Simulation summary

| formula | symmetry | system | method | remark | result |
|---|---|---|---|---|---|
| amorphous phase of In-Ga-Zn-O with 10:1:1 cation stoichiometry | - | O atom (bonded to 2 In and 2 Zn; 3.84 Å from the defect) at interstitial H (charge -1; as a hydroxyl; nearest metals In at 2.7 Å, In at 2.8 Å, Zn at 2.9 Å, In at 3.2 Å and In at 3.3 Å) | LAK on r²SCAN geometries | such values missed their lab check; a learned potential made the glass; it may ionize in a larger cell; metals trap two of the electrons, and in HSE06 such forms are almost never as stable as charge +1 | quadrupole coupling C_Q of ¹⁷O -2.15 MHz |
| aminated monoclinic HfO2(001), with 3.8 bridging NH2 and 3.8 bridging OH per nm² | - | Co atom (in C7H5CoO2; bonded to 7 C) of reacted CoCp(CO)2 (turned into C7H7CoNO2 (with NH2 from the slab, on Hf)), coverage 0.95 per nm² | HSE06 ΔSCF on r²SCAN+rVV10 geometries | its lab check passed, but had no case like this; the surface is metastable, as it has a lower form; its calibration, in a metal, may not carry over; other products may be lower; less sure for a transition metal in a compound | core-level Co 2p3/2 binding energy (from the vacuum level of the adsorbate-free surface, calibrated to one measured line) 784.17 eV |
| wurtzite GaN | P63mc | Ca on Ga's site next to a vacancy of N, charge +1, spin 1/2, about Cs symmetry, nucleus: N with 4 Ga at 1.90 to 1.97 Å, 1.9 Å from the atom with the most spin, mean of 2 alike | r²SCAN on HSE06 geometries | in a test radical the isotropic part was over 25% off the all-electron value | isotropic ¹⁴N hyperfine coupling a 8.03 MHz; axial ¹⁴N hyperfine coupling b (A∥ = a + 2b) 1.81 MHz |
| V2AlC (vanadium aluminum carbide) | P63/mmc, hexagonal | bound N–vacancy pair, with the vacancy on the C site,, relative to the defect-free crystal, N adjacent to 6 V, NH3 as N source and H2 as by-product, pure C as reservoir for the removed C | r2SCAN | not checked against measurements | solution energy (without zero-point energy) -0.23 eV; solution energy (with zero-point energy) -0.64 eV |
| pristine Co(0001) | - | C atom (bonded to 3 H and C; 2.7 Å above the adsorbate-free surface's top heavy atom) of intact adsorbed AlEt3, at a coverage of 1.19/nm² | RPBE ΔSCF on r²SCAN+rVV10 geometries | its lab check passed, but had no case like this; partly dissociated, with a bond stretched by over 18%; at best metastable, as a reacted form is lower | core-level C 1s binding energy (from the Fermi level, calibrated to one measured line) 284.35 eV |
| amorphous gallium-zinc oxide (2:1 Ga:Zn) | - | H atom (neighbours Zn at 1.76 Å (which has 3 O), Ga at 1.80 Å (3 O); nearest O at 2.64 and 2.67 Å) at an O vacancy holding one H (charge 0; as H on metal; the missing O was bonded to 2 Ga and 1 Zn; nearest metals Ga at 1.8 Å, Zn at 2.0 Å, Ga at 2.4 Å, Ga at 2.6 Å and Zn at 3.2 Å) | HSE06 on r²SCAN geometries | not checked against measurements; a learned potential made the glass; it may ionize in a larger cell; this form is never the stable one in HSE06 | isotropic ¹H hyperfine coupling 93 MHz; principal ¹H hyperfine value (smallest in size) 88.0 MHz; principal ¹H hyperfine value (middle in size) 88.0 MHz; principal ¹H hyperfine value (largest in size) 105 MHz |
| SiF2NH(SiH2NH)3 ring (cluster model of silicon nitride) + F⁻ in water, cleavage of the Si-N bond of SiF2-NH | - | 3 additional explicit water molecules, 1 M etchant, associative mechanism | ωB97M-V/SMD//B3LYP-D4 | this method missed its lab check | electronic energy of the reactant complex relative to the separated reactants -43.1 kJ/mol; electronic energy of the first transition state relative to the separated reactants (Si-O forms and H transfer) -24.5 kJ/mol; electronic energy of the first intermediate relative to the separated reactants (adduct) -61.4 kJ/mol; electronic energy of the second transition state relative to the separated reactants (H transfer) -34.9 kJ/mol; electronic energy of the second intermediate relative to the separated reactants (adduct) -76.2 kJ/mol; electronic energy of the third intermediate relative to the separated reactants (adduct) -76.1 kJ/mol |
| Ru-Al compound Ru2Al3 | I4/mmm, tetragonal | anti-site disordering, chemical long-range order 0.75 (1 ordered, 0 random), started with aligned moments, no lattice vibrations, averaged over all directions, both spin channels combined as parallel resistors | LDA + Kubo-Greenwood on PBEsol geometries | not checked against measurements; spin mixing could raise it; the true value may be far higher, owing to localization; relaxed without spin | residual resistivity 287 μΩ cm |